DFT results

Compound, System, Method, Remark, Energy gain per atom on clustering of isolated adatoms (positive if clustering is favorable) [eV], Energy cost of splitting off one atom as an isolated adatom [eV], Formation energy per metal atom (reference: bulk metal) [eV], "per-atom atomisation energy of the adsorbed cluster into gas-phase atoms, leaving the clean slab [eV]", Dissociation energy into adsorbed 3-atom and 2-atom clusters [eV]
"a 5-atom Cu cluster on TiN(111), with a full layer of O in the places of the next N", "lowest form found, unreacted with the surface", GGA-PBEsol, the same calculation in r2SCAN+rVV10 missed its lab check; an idealized termination, 0.59, 0.64, 1.48, 2.60, 1.81